First-principles data

According to rev-vdW-DF2, a neutral Cl vacancy (site 1 of 3) in TlMo2O2Cl7 (Pmmn) (24-atom cell) has a total spin magnetic moment of the cell of 3.001 μB and a maximum local spin moment of 0.684 μB.
At the HISS level, the (10-10) surface of CoIn8 (P-62m) (film 13.5 angstroms in thickness) shows a calculated Eg of 0.00 eV.
According to rev-vdW-DF2, Ti2Zr2Se7Te (Pm) has a mean atomic volume of 24.0 Å^3/atom.
According to HSE06, Te substituting for As (6-fold site) in BaSrCdAs2 (Cmc21) (1 in 12) has a calculated largest energy gap near the Fermi level of 1.141 eV and a calculated occupied-unoccupied gap of 0.000 eV.
At the PBEsol level, a C_O center (6-fold site) in BaZrO3 (I4/mcm) (1 out of 24) shows an energy of substitution of 9.10 eV.
At the vdW-DF3-opt1 level, the (110) surface of Sr3CaZn2 (P4/mmm) (film 8.2 angstroms in thickness) (remark: doubtful: it includes the strain energy of another functional's geometry) shows a γ_surf of 0.58 J m-2.
At the PBEsol level, Bi substituting for Ag in Ag2HgSnSe4 (Pmn21) (1 in 8) (remark: doubtful) shows an energy of substitution of 0.65 eV.
According to HSE06, the (100) surface of Na2HgSnSe4 (I-4) (6.7 Å film) has an average nearest-neighbor distance ⟨dNN⟩ of 2.564 Å, a film thickness measured between the outermost atomic centers of 8.153 Å and a minimum nearest-neighbour distance of 2.437 Å.